Calculated properties

According to r2SCAN, Pd5Te2 (C2/c) has a shortest Pd–Te distance of 2.65 Å.
According to r2SCAN, YCo2AsN (Cmcm) has a shortest Co–N distance of 1.84 Å, a shortest Co–As distance of 2.33 Å and a shortest Y–N distance of 2.49 Å.
At the r2SCAN level, PuP2O7 (Pa-3) shows a shortest P–O distance of 1.51 Å and a shortest Pu–O distance of 2.22 Å.
At the r2SCAN level, IrB (P63/mmc) shows a B–B nearest-neighbor distance of 1.98 Å and a shortest Ir–B distance of 2.24 Å.
According to r2SCAN, SnAuRh2 (Fm-3m) has a shortest Rh–Au distance of 2.75 Å and a shortest Rh–Sn distance of 2.75 Å.
At the r2SCAN level, AgYS2 (Imma) shows a shortest Ag–S distance of 2.72 Å and a shortest Y–S distance of 2.72 Å.
At the r2SCAN+U+rVV10 level, NiCl3 (P312) shows a shortest Ni–Cl distance of 2.23 Å.
According to r2SCAN+rVV10, InLaCa2Te4 (P2/m) has a shortest Ca–Te distance of 3.17 Å, a shortest La–Te distance of 3.21 Å and a shortest In–Te distance of 3.27 Å.
According to r2SCAN, ScFeGe (P4/nmm) has a shortest Fe–Ge distance of 2.56 Å and a shortest Sc–Ge distance of 2.76 Å.
At the r2SCAN+rVV10 level, Cs2S3 (Cmc21) shows a S–S nearest-neighbor distance of 2.09 Å and a shortest Cs–S distance of 3.40 Å.
At the r2SCAN level, GaY4S3 (I4/mmm) shows a shortest Y–Ga distance of 2.81 Å and a shortest Y–S distance of 2.81 Å.
At the r2SCAN level, InY2Ge2 (P4/mbm) shows a Ge–Ge nearest-neighbor distance of 2.51 Å, a shortest In–Ge distance of 2.93 Å and a shortest Y–Ge distance of 2.96 Å.